DFT results

amorphous SiO2 surface with an OH density of 4.1 nm⁻², reaction O-H* + WCl5 → O-WCl4* + HCl at a full inhibitor layer of (dimethylamino)trimethylsilane (bound by SiMe3(NMe2) + H* → SiC3H9* + C2H7N; 2.8 per nm²), 10 Pa gas pressure, 1.45 nm² cell by transition-state theory on r2SCAN+rVV10 (remark: not checked against measurements; one patch of a glass that a learned potential made; the slab has a lower form; with estimated vibrations) => log10 of the attempt frequency for reaction from the adsorbed state in s⁻¹ at 400 °C 12.6, lg(k/s⁻¹) for the reaction starting from the adsorbed state, 400 °C -3.1
bare TiN(100) surface, reaction MoOF4 → MoOF4* (between the inhibitors) at a full inhibitor layer of butanethiol (bound by BuSH → C4H9S* + ½ H2; 5.6 per nm²), less one molecule per cell,, 10 Pa gas pressure, 1.78 nm² cell by transition-state theory on r2SCAN+rVV10 (remark: not checked against measurements; from a constrained structure, not a true saddle; the adsorbed precursor is ionized, so this holds only at about one per cell; the reference layer relaxed to a lower form; the top may be a constrained point on the way into the layer; with estimated vibrations) => log10 of the attempt frequency for reaction from the adsorbed state in s⁻¹ at 400 °C 12.2, lg(k/s⁻¹) for the reaction starting from the adsorbed state, 400 °C 8.8
pristine Ru(0001), reaction MoO2Cl2 → MoO2Cl* + Cl* at a full inhibitor layer of 3-hexyne (bound by hexyne → C6H9* + ½ H2; 3.2 per nm²), less one molecule per cell,, 10 Pa gas pressure, 1.57 nm² cell by transition-state theory on r2SCAN+rVV10 (remark: not checked against measurements; from a constrained structure, not a true saddle; the top may be a constrained point on the way into the layer; with estimated vibrations) => log10 of the attempt frequency for reaction from the adsorbed state in s⁻¹ at 400 °C 12.6, lg(k/s⁻¹) for the reaction starting from the adsorbed state, 400 °C 13.0, lg(k_rev/s⁻¹), T = 400 °C -2.7, log10 of the reaction probability per impingement at T = 400 °C -0.4
pristine W(110), reaction [C5H4N]* + Hf(NEtMe)4 → NEtMe* + [C5H4N]Hf(NEtMe)3* (Hf(NEtMe)4 = tetrakis(ethylmethylamido)hafnium) at a full inhibitor layer of pyridine (bound by pyridine → C5H4N* + ½ H2; 4.7 per nm²), 10 Pa gas pressure, 1.48 nm² cell by transition-state theory on r2SCAN+rVV10 (remark: not checked against measurements; a structure isn't fully relaxed; from a constrained structure, not a true saddle; with estimated vibrations) => log10 of the attempt frequency for reaction from the adsorbed state in s⁻¹ at 250 °C 9.4, lg(k/s⁻¹) for the reaction starting from the adsorbed state, 250 °C -48.0
amorphous Al2O3 surface with an OH density of 7.2 nm⁻², reaction triazole → C2H2N3* + H* (by N-H scission; triazole = 1,2,4-triazole), 10 Pa gas pressure, 1.11 nm² cell by transition-state theory on r2SCAN+rVV10 (remark: this method missed its lab check on sticking probabilities; includes a surface proton's move; one patch of a glass that a learned potential made; other bonds change too; the slab has a lower form; with estimated vibrations) => log10 of the attempt frequency for reaction from the adsorbed state in s⁻¹ at 250 °C 12.1, lg(k/s⁻¹) for the reaction starting from the adsorbed state, 250 °C 4.3
amorphous HfO2 with 6.7 OH per nm², reaction O-[C6H11]* + Ru(EtCp)2 → O-Ru(EtCp)* + [C6H11]EtCp (Ru(EtCp)2 = bis(ethylcyclopentadienyl)ruthenium) at a full inhibitor layer of 3-hexyne (bound by hexyne + H* → C6H11*; 2.5 per nm²), less one molecule per cell,, 1.19 nm² cell, gas at 10 Pa by transition-state theory on r2SCAN+rVV10 (remark: not checked against measurements; crowded by its periodic images; one patch of a glass that a learned potential made; with estimated vibrations) => log10 of the attempt frequency for reaction from the adsorbed state in s⁻¹ at 250 °C 12.5, lg(k/s⁻¹) for the reaction starting from the adsorbed state, 250 °C -20.1
β-Si3N4(0001) with 6.0 OH/nm² and 6.0 NH/nm², reaction O-H* + MoO2Br2 → O-MoOBr2(OH)*, 10 Pa gas pressure, 1.50 nm² cell by transition-state theory on r2SCAN+rVV10 (remark: this method missed its lab check on sticking probabilities; a lower path may exist; the slab has a lower form; with estimated vibrations) => log10 of the attempt frequency for reaction from the adsorbed state in s⁻¹ at 250 °C 13.6, lg(k/s⁻¹) for the reaction starting from the adsorbed state, 250 °C 1.4